Simulation summary

Task: estimate the r2SCAN+rVV10 result for orthorhombic Co2WVGe2 [Pmn21].
Answer: density of states within about 0.4 eV of the Fermi level 0.686 states/eV per atom and energy of mixing from VCoGe and WCoGe in the Pnma structure -7.646 meV/atom

Q: What does HSE06 give for the (11-20) face of rhombohedral ZnTaTiC [R3m] (9.2 Å thick film)?
A: The computed band gap is 0.0 eV.